Calculations on CsV2SbO8 (space group P-3) with r²SCAN yield a m_e* of 3.60 m_e.
Calculations on zirconium antimonide (Zr₂Sb) (space group C2/m) with r²SCAN yield a free-carrier plasma energy without interband screening of 3.73 eV, a smallest principal value of unscreened ħω_p of 2.25 eV, a position of the lowest plasmon resonance of 17.01 eV, a total solar absorptance of an opaque surface of 45 %, a daylight transmittance of a 10 nm film of 23 % and a spectral width of the indefinite-permittivity range of 0.00 eV.